Compound & Symmetry & Theory & Result \\
\hline
Ag2PdSn & Pm, no. 6 & DFT (PBE) & atomic volume 18.3 A^3/atom \\
Ba2AlTaO6 & Fm-3m, no. 225 & DFT (r2SCAN) & lowest ω_opt(Γ) (< 0 if imaginary) 140.6 1/cm \\